Simulation summary

Ga7Si2P7 in Pmm2, #25 by r2SCAN => density 3.90 g/cm³, energy above competing phases 20 meV/atom, cohesive energy 3.75 eV/atom
CaGe3HCl5 in P3m1, #156 by vdW-DF-cx => density 2.84 g/cm³, energy above competing phases 60 meV/atom
Er3TlB in Pm-3m, #221 by r2SCAN => density 9.77 g/cm³, energy above competing phases 83 meV/atom, states at Fermi level 0.88 per eV per atom
KAlTe2 in I-42d by r2SCAN => density 3.67 g/cm³, energy above competing phases 38 meV/atom, cohesive energy 3.18 eV/atom
BaRh2P2 in I4/mmm by optB86b-vdW => density 6.89 g/cm³, energy above competing phases -93 meV/atom, states at Fermi level 0.67 per eV per atom
Bi4CdTe7 in P-3m1 by r2SCAN+rVV10 => density 7.55 g/cm³, energy above competing phases 10 meV/atom, cohesive energy 2.72 eV/atom
NiPt3S4 in Cmmm, #65 by r2SCAN => density 8.95 g/cm³, energy above competing phases 15 meV/atom, cohesive energy 4.70 eV/atom
PbAl2S4 in Cccm, #66 by r2SCAN => density 3.95 g/cm³, energy above competing phases 12 meV/atom, cohesive energy 4.24 eV/atom [measured: PbAl2S4 (tetragonal): density = 4.17 g/cm³ (directly measured, not X-ray)]
Ru2AlSi in Fm-3m, #225 by r2SCAN => density 8.45 g/cm³, cohesive energy 5.97 eV/atom, states at Fermi level 0.40 per eV per atom
VO2F in Pc, no spin by r2SCAN => density 3.30 g/cm³, cohesive energy 5.44 eV/atom
Y5In3 in P6_3/mcm, #193 by r2SCAN => density 5.56 g/cm³, energy above competing phases 21 meV/atom, cohesive energy 4.01 eV/atom, states at Fermi level 1.19 per eV per atom
PtGeTe in P2_13, #198 by r2SCAN => density 10.52 g/cm³, energy above competing phases 29 meV/atom, cohesive energy 4.42 eV/atom
Tl3V5O14 in P31m, #157 by PBEsol => density 5.09 g/cm³
ordered Mg0.5Zn0.5Ag in Fm-3m, #225 by r2SCAN => density 7.66 g/cm³, energy above competing phases 4 meV/atom, cohesive energy 2.36 eV/atom, states at Fermi level 0.25 per eV per atom
AcAlGeO5 in Pbam, #55 by r2SCAN => density 6.95 g/cm³, cohesive energy 6.01 eV/atom
NpHf4C5 in I4/mmm, #139 by r2SCAN => density 12.87 g/cm³, energy above competing phases 47 meV/atom, cohesive energy 7.67 eV/atom, states at Fermi level 0.23 per eV per atom
Ca2TiGeO6 in P2_1/c, #14 by r2SCAN => density 4.58 g/cm³, energy above competing phases 27 meV/atom, cohesive energy 5.94 eV/atom
Sn2Sb2Se5 in C2/m, #12 by r2SCAN+rVV10 => density 5.80 g/cm³, cohesive energy 3.22 eV/atom, states at Fermi level 0.05 per eV per atom
YNi4B4 in P4_2/n, #86 by r2SCAN => density 6.53 g/cm³, cohesive energy 5.72 eV/atom, states at Fermi level 0.398 per eV per atom
W4Cr in I4/m, #87 by r2SCAN => density 17.34 g/cm³, energy above competing phases 104 meV/atom, cohesive energy 6.97 eV/atom, states at Fermi level 0.46 per eV per atom
BaCdBi2 in I4/mmm, #139 by r2SCAN+rVV10 => density 8.29 g/cm³, energy above competing phases -16 meV/atom, cohesive energy 2.83 eV/atom, states at Fermi level 0.16 per eV per atom [measured: density = 8.27 g/cm³ (SrZnBi2 type, single crystal, X-ray density, X-ray diffraction)]
Ge2As2Te5 in P-3m1, #164 by optB86b-vdW => density 6.26 g/cm³, energy above competing phases 9 meV/atom [measured: density = 6.3 g/cm³ (trigonal, X-ray density)]
ordered In0.5Ga1.5Se3 in P1, #1 by r2SCAN => density 5.00 g/cm³, energy above competing phases 9 meV/atom, cohesive energy 3.31 eV/atom
Y3Pt2Ge2Sb in Cmcm, #63 by r2SCAN => density 8.89 g/cm³, cohesive energy 5.43 eV/atom, states at Fermi level 0.456 per eV per atom
TcSeS in F-43m by r2SCAN => density 6.10 g/cm³, energy above competing phases -4 meV/atom, cohesive energy 4.59 eV/atom
tungsten dioxydichloride (WO2Cl2) in Imm2, #44 by r2SCAN+D4 => density 4.57 g/cm³, energy above competing phases 8 meV/atom [measured: WO2Cl2 (phase not stated): density = 4.67 g/cm³]
Li3LaAs2 in P-3m1, #164 by r2SCAN+rVV10 => density 4.49 g/cm³, energy above competing phases -22 meV/atom, cohesive energy 3.71 eV/atom
HfMoP in P-62m, #189 by r2SCAN => density 10.83 g/cm³, energy above competing phases -76 meV/atom, cohesive energy 6.16 eV/atom, states at Fermi level 0.33 per eV per atom
magnesium germanium diphosphide (MgGeP2) in P-4m2, #115 by r2SCAN => density 3.00 g/cm³, energy above competing phases 72 meV/atom, cohesive energy 3.42 eV/atom [measured: MgGeP2 (sphalerite, F-43m): density = 2.92 g/cm³ (298 K, X-ray)]
Mo3Re in Pm-3n by r2SCAN => density 12.66 g/cm³, energy above competing phases 14 meV/atom, cohesive energy 6.10 eV/atom, states at Fermi level 0.74 per eV per atom
(NO2)H2F2(HF2) in C2/m, #12 by rev-vdW-DF2 => density 1.84 g/cm³, energy above competing phases 22 meV/atom
MgPd2H2 in I4/mmm, #139 by r2SCAN => density 7.68 g/cm³, cohesive energy 3.18 eV/atom, states at Fermi level 0.219 per eV per atom